Compound; Space group; Theory; Bulk modulus B_0 [GPa]
orthorhombic Hf₂Zr₃In₃; Immm, No. 71; r2SCAN; 105